DFT results

compound & system & functional & remark & clamped-ion elastic modulus C33 [GPa] \\
\hline
Al,Ga-codoped polar orthorhombic (Pca2_1) ZrO2 with Al on 3.12% and Ga on 3.12% of the cation sites and compensating vacancies on 1.56% of the O sites & stress-free, one quasi-random Zr30AlGaO63 cell, single domain, axis 1 the long one and 3 along the polarization as counted from fluorite & r²SCAN+rVV10 & - & 433 \\
La-doped wurtzite GaN with La on 33.3% of cation sites & (0001) film at -2% biaxial strain, one quasi-random Ga32La16N48 cell, single domain & r²SCAN+rVV10 & - & 322 \\
polar Pca2₁ phase of ZrO2 with 6.25 cat.% Gd and compensating vacancies on 1.56% of O sites & (001) film at -2% biaxial strain, one quasi-random Zr30Gd2O63 cell, single domain, axis 1 the long one and 3 along the polarization as counted from fluorite & r²SCAN+rVV10 & - & 447 \\
cation–anion codoped Pca2₁ ZrO2 (Ga on 12.5% of cation sites, F on 6.25% of anion sites) & stress-free, one quasi-random Zr28Ga4O60F4 cell, single domain, axis 1 the long one and 3 along the polarization as counted from fluorite & r²SCAN+rVV10 & - & 427 \\
Al,Si-codoped polar orthorhombic (Pca2_1) Hf0.5Zr0.5O2 with Al on 12.5% and Si on 6.25% of the cation sites and compensating vacancies on 3.12% of the O sites & stress-free, one quasi-random Hf13Zr13Al4Si2O62 cell, single domain, axis 1 the long one and 3 along the polarization as counted from fluorite & r²SCAN+rVV10 & the polar phase is strongly distorted & 441 \\
polar orthorhombic (Pca21) HfO2 with Sc on 18.8% of the cation sites and compensating vacancies on 4.69% of the O sites & stress-free, one quasi-random Hf26Sc6O61 cell, single domain, axis 1 the long one and 3 along the polarization as counted from fluorite & r²SCAN+rVV10 & the polar phase is strongly distorted; a more distorted form of the stress-free polar phase is lower & 461 \\